With r²SCAN, we obtain for the (100) surface of Ge5Si (P21) (11.8 Å film, hydrogen-capped) an electron affinity of 3.76 eV.
Calculations on a neutral cobalt interstitial (Co_i) in CoIrSi4 (P4/mmm) (supercell of 24 atoms) with GGA-PBEsol yield a density of states within about 0.4 eV of the Fermi level of 0.316 states/eV per atom.
Calculations on AgSn2Bi(001) surface (P21/m) (thickness t = 11.1 Å) with GGA-PBEsol yield a density of states within about 0.2 eV of the Fermi level of 0.430 states/eV per atom.
With r²SCAN, we obtain for Ni2GaGe2(100) surface (Pmmn) (thickness t = 8.0 Å) a surface energy of 0.88 J/m².
With r²SCAN, we obtain for Ti2CrAg (P4/mmm) a volume of 15.4 Å³ per atom.
Calculations on nickel substituting for gallium (Ni_Ga) in Ga2SiO5 (Cmcm) (25% Ni doping) with r²SCAN yield a theoretical widest gap near the Fermi level of 1.042 eV and a theoretical gap between filled and empty levels of 0.373 eV.
With rev-vdW-DF2, we obtain for AuN2Se (P-1) a hole mass (harmonic mean over directions) of 0.749 m_e and a highest zone-centre vibration of the computed cell of 2413 cm⁻¹.
Calculations on the (010) surface of Mg2SiO4 (Fddd) (11.6 Å film) with optB88-vdW yield an ionization energy of 7.52 eV.
With HSE, we obtain for copper substituting for platinum (Cu_Pt) in IrPtGe (F-43m) (on 1 of 8 sublattice sites) a density of states within about 0.4 eV of the Fermi level of 0.268 states/eV per atom.
Calculations on HfRuPtSi2(100) surface (I-4m2) (thickness t = 7.9 Å) with DFT-LDA (remark: doubtful: it includes the strain energy of another functional's geometry) yield a surface energy of 2.43 J/m².
With GGA-PBEsol, we obtain for Mg2InAsN4 (Pmn21) a shear modulus (Hill average) of 68.34 GPa, a Young's modulus (Hill average) of 176.1 GPa, a highest zone-centre vibration of the computed cell of 759.1 cm⁻¹, a Poisson's ratio (Hill average) of 0.289, a longitudinal speed of sound in a polycrystal of 6.947 km/s and a transverse speed of sound in a polycrystal of 3.787 km/s.
With GGA-PBEsol, we obtain for a (001) surface slab of ordered LaP0.8As0.2 (parent-cubic {110} orientation, thickness of about 11 Å, with replacement of the outermost lanthanum by neodymium) a work function of 3.51 eV.